DFT results

Task: estimate the B2GP-PLYP-D3(BJ)//ωB97X-D3(BJ) result for gaseous SiFClBr (name: bromochlorofluorosilyl radical).
Answer: adiabatic ionization energy 8.00 eV

Task: estimate the ωB97M-V//ωB97X-D3(BJ) result for gaseous TaCl4(thf) (name: tetrachloro(tetrahydrofuran)tantalum) (remark: not checked against measurements).
Answer: adiabatic ionization energy 6.58 eV

Q: What does r2SCAN-D4//ωB97X-D3(BJ) give for gaseous CI3 (name: triiodomethyl radical)?
A: The adiabatic ionization energy is 7.43 eV.

Q: What does r2SCAN-D4//ωB97X-D3(BJ) give for gaseous BI2 (name: boron diiodide)?
A: The adiabatic ionization energy is 6.91 eV.